Simulation summary

A Ga atom (neighbours O at 1.85, 1.92, 1.94 and 2.00 Å; H at 1.70 Å; nearest metal Ga at 2.90 Å; 1.7 Å from the defect) at interstitial H (charge -1; as H on metal; nearest metals Ga at 1.7 Å, Zn at 1.8 Å, Ga at 2.7 Å, Ga at 3.1 Å and In at 3.2 Å) in amorphous In-Ga-Zn oxide (In:Ga:Zn = 2:3:1) was studied in HSE06 on r2SCAN geometries (remark: such values missed their lab check; a learned potential made the glass; usually not the lowest form at this charge), where its ⁷¹Ga NMR quadrupolar coupling parameter C_Q equals 10.7 MHz and its quadrupolar asymmetry equals 0.64.
Within DFT-r2SCAN, a Ga atom (bonded to 4 O; 3.86 Å from the defect) at an O vacancy (charge +2; the missing O was bonded to 3 Ga; nearest metals Ga at 2.2 Å, Ga at 2.3 Å, Ga at 2.3 Å, Ga at 3.4 Å and In at 3.4 Å) in amorphous In-Ga mixed oxide with a molar In-to-Ga ratio of 1:5 (remark: such values missed their lab check; a learned potential made the glass) is found to have a ⁷¹Ga NMR quadrupolar coupling parameter C_Q of -14.4 MHz and a quadrupolar asymmetry of 0.73.
A Ga atom (bonded to 5 O; to 4 O without the defect; 3.47 Å from the defect) at an O vacancy (charge +2; the missing O was bonded to 3 Ga and 1 Zn; nearest metals Ga at 1.9 Å, Ga at 2.3 Å, Zn at 2.5 Å, Ga at 2.8 Å and Ga at 3.0 Å) in amorphous Ga-Zn mixed oxide with a molar Ga-to-Zn ratio of 5:1 was studied in LAK on r2SCAN geometries (remark: such values missed their lab check; a learned potential made the glass; includes a lasting rearrangement of the glass), where its ⁷¹Ga NMR quadrupolar coupling parameter C_Q equals -8.7 MHz.
A Ga atom (bonded to 4 O; 3.36 Å from the defect) at interstitial H (charge -1; as H on metal; nearest metals Ga at 1.7 Å, Zn at 1.9 Å, Ga at 2.5 Å, Ga at 2.6 Å and Ga at 3.2 Å) in a-In–Ga–Zn–O with cation ratio In:Ga:Zn = 1:4:1 was studied in HSE06 on r2SCAN geometries (remark: such values missed their lab check; a learned potential made the glass; usually not the lowest form at this charge), where its ⁷¹Ga NMR quadrupolar coupling parameter C_Q equals -18.5 MHz.
A Ga atom (bonded to 4 O; 3.20 Å from the defect) at an O vacancy with one H 2.9 Å away (charge -1; as H on metal; the missing O was bonded to 2 In, 1 Ga and 1 Zn; the metals nearest to the vacant site are Ga at 1.4 Å, In at 2.0 Å, In at 2.2 Å, Zn at 2.4 Å and Ga at 3.2 Å) in a-In–Ga–Zn–O with cation ratio In:Ga:Zn = 3:1:1 was studied in HSE06 on r2SCAN geometries (remark: such values missed their lab check; a learned potential made the glass; the structure isn't a minimum in HSE06; it may ionize in a larger cell; metals trap two of the electrons, and in HSE06 such forms are almost never as stable as charge +1), where its ⁷¹Ga NMR quadrupolar coupling parameter C_Q equals -13.8 MHz.
A Ga atom (bonded to 4 O; 3.99 Å from the defect) at an O vacancy holding one H (charge +1; as H on metal; the missing O was bonded to 3 Ga; nearest metals Ga at 1.9 Å, Ga at 2.2 Å, Ga at 2.2 Å, Ga at 3.2 Å and Ga at 3.4 Å) in non-crystalline Ga2O3 was studied in HSE06 on r2SCAN geometries (remark: such values missed their lab check; a learned potential made the glass), where its ⁷¹Ga NMR quadrupolar coupling parameter C_Q equals 13.6 MHz.
Within LAK on r2SCAN geometries, a Ga atom (bonded to 4 O at 1.81 to 1.89 Å) in amorphous In-Ga-Zn oxide (In:Ga:Zn = 2:1:1) (defect-free, quenched sample 8) (remark: such values missed their lab check; a learned potential made the glass) is found to have a ⁷¹Ga NMR quadrupolar coupling parameter C_Q of -25.6 MHz.
A Ga atom (bonded to 4 O; 2.98 Å from the defect) at interstitial H (charge -1; as a hydroxyl; nearest metals Zn at 2.3 Å, Zn at 2.3 Å, Zn at 2.6 Å, Zn at 2.7 Å and In at 2.8 Å) in a-In–Ga–Zn–O with cation ratio In:Ga:Zn = 1:3:6 was studied in DFT-r2SCAN (remark: such values missed their lab check; a learned potential made the glass; metals trap two of the electrons, and in HSE06 such forms are almost never as stable as charge +1), where its ⁷¹Ga NMR quadrupolar coupling parameter C_Q equals -13.7 MHz and its quadrupolar asymmetry equals 0.37.